Within r²SCAN+rVV10, a surface Ga atom (bonded to 3 O, and to C of the adsorbate; 1.2 Å below the adsorbate-free surface's top heavy atom) beside intact adsorbed CF2 on clean amorphous InGaZnO4 surface (at a coverage of 0.86/nm²) (remark: one small patch, and a learned potential made the glass; at best metastable, as a reacted form is lower; a bond of the surface opens) is found to have a shortest bond length Ga-O of 1.86 Å, a longest bond length Ga-O of 1.91 Å and a bond length Ga-C (to the adsorbate) of 2.02 Å.

The La_{Hf}–V_{O} pair in monoclinic HfO2 (O site type: 3 × Hf at mean 2.08 Å, spin polarization 0 μB at q = -1 and 1 μB at q = -2) was studied in HISS + one-dimensional multiphonon theory with HSE06 coupling (remark: such values missed their lab check badly, and real capture can be far faster), where its direct multiphonon capture cross-section at 300 K (electron capture at charge -1) equals 1.4e-17 cm².

Mg,O-codoped wurtzite Al0.67Sc0.33N with 2.08% of the cation sites occupied by Mg and 2.08% of the anion sites by O (0 GPa, Al31Sc16MgN47O quasirandom supercell, single configuration) was studied in GGA-PBEsol, where its static permittivity perpendicular to c (at fixed strain) equals 9.94 and its static permittivity along c (at fixed strain) equals 14.10.

An O atom (bonded to 4 In at 2.18 to 2.33 Å) (the higher in coupling of 2 such) in non-crystalline In2O3 (non-defective cell, melt-quench realization 1) was studied in r²SCAN with semicore states (remark: such values missed their lab check; a learned potential made the glass), where its quadrupole coupling C_Q of ¹⁷O equals -1.21 MHz.

Within ωB97M-V/C-PCM//B3LYP-D4 with no outer waters, the solution-phase reaction C2H6O2 + [MoO4]²⁻ → H2O + [MoO3(C2H4O2)]²⁻ (solvent: water) (ligand, in any protonation state: ethylene glycol) (remark: not checked against measurements, and ωB97M-V/SMD's mean absolute error on binding constants is 8.1 log units) is found to have a log10 of the equilibrium constant at 25 °C of -6.4.

the reaction MoF6* + Al* → MoF5* + AlF* on Mo(110) was studied in harmonic transition-state theory on RPBE//rev-vdW-DF2 (remark: the barrier may be too low, as DFT didn't follow the whole path), where its log10 of the backward rate constant in s⁻¹ (300 °C, per site at unit coverages) equals -10.2.

V_ZrV_Al in Zr3Al intermetallic [Pm-3m] was studied in r²SCAN (remark: not checked against measurements; a lower path may exist), where its migration volume equals 3.2 Å³, its Vineyard attempt frequency equals 17 THz and its magnitude of the saddle's imaginary frequency equals 4.1 THz.

A C atom (bonded to 2 H, C and S) of intact adsorbed EtSH on pristine monoclinic ZrO2(-111) (at a coverage of 0.75/nm²) was studied in PBEsol ΔSCF on r²SCAN+rVV10 geometries (remark: not checked against measurements), where its core-level C 1s binding-energy shift (relative to C bonded to 2 H, C and S in gaseous EtSH) equals -0.75 eV.

A surface O atom (bonded to Si, and to Si of the adsorbate; 0.9 Å below the adsorbate-free surface's top heavy atom) beside reacted SiH3(NiPr2) (split into C6H16NSi (on O) and H (on Si)) on dried amorphous SiO2, with strained, exposed Si and 1.4 free OH per nm² (coverage 0.69 per nm²) was studied in r²SCAN+rVV10 (remark: one small patch, and a learned potential made the glass; the surface is metastable, as it has a lower form; other products may be lower), where its bond length O-Si equals 1.61 Å and its bond length O-Si (to the adsorbate) equals 1.64 Å.

Within rev-vdW-DF2, the reaction RuOF4(g) + 2 HCHO(g) → Ru(s) + CO2(g) + CO(g) + 4 HF(g) (remark: this method missed its lab check, putting depositions too far uphill) is found to have an electronic reaction energy of -4.66 eV, a reaction free energy with each gas at 1 bar (200 °C) of -6.54 eV, a reaction free energy with each gas at 1 bar (300 °C) of -6.92 eV and a reaction free energy with each gas at 1 bar (400 °C) of -7.31 eV.

Within r²SCAN-D4//ωB97X-D3(BJ), the gas-phase ion-pair dissociation e⁻ + ZrCl3(NSi2H6) → ZrCl2(NSi2H6)⁺ (rearranged) + Cl⁻ + e⁻ (remark: not checked against measurements) is found to have a thermochemical threshold energy at 0 K of 7.86 eV.

Within B2GP-PLYP-D3(BJ)//ωB97X-D3(BJ), the gas-phase dissociative ionization e⁻ + i-C3F7CN → CF3CFCN + CF3⁺ + 2 e⁻ (parent molecule: heptafluoroisobutyronitrile) (remark: this method's mean absolute error is over its lab check's limit) is found to have a thermochemical threshold energy at 0 K of 12.44 eV.